Simulation summary

[the learned potential PET-OMat (on structures that it relaxed and DFT didn't)] UTi4N5 (R-3m), ion: Cu, by: interstitial: activation energy for interstitial copper hopping from a machine-learning force field = 0.64 eV
[the learned potential PET-MAD (on structures that it relaxed and DFT didn't)] TiTa₃C₄ (I4/mmm), ion: Cu, by: interstitial: activation energy for interstitial copper hopping from a machine-learning force field = 2.35 eV
[a learned potential (on structures that it relaxed and DFT didn't)] GdRhC6 (P6/mmm), ion: Cu, by: interstitial, directions: 1: activation energy for interstitial copper hopping from a machine-learning force field = 0.17 eV
[the learned potential PET-MAD (on structures that it relaxed and DFT didn't)] Ti₄C₂N (P2/c), ion: Cu, by: interstitial: activation energy for interstitial copper hopping from a machine-learning force field = 1.73 eV
[the learned potential PET-MAD (on structures that it relaxed and DFT didn't)] TiOsP (Pnma), ion: Cu, by: interstitial: activation energy for interstitial copper hopping from a machine-learning force field = 1.08 eV, MLFF-predicted migration energy Em for 3D diffusion of Cu_i = 2.10 eV
[the learned potential PET-OMat (on structures that it relaxed and DFT didn't)] Ti₂Ta₃Si₃ (P6₃/mcm), ion: Cu, by: interstitial: activation energy for interstitial copper hopping from a machine-learning force field = 1.42 eV